compound; symmetry; functional; total magnetic moment per atom [μ_B/atom]
tetragonal Ni6FeMn; P4/mmm; WC; 1.23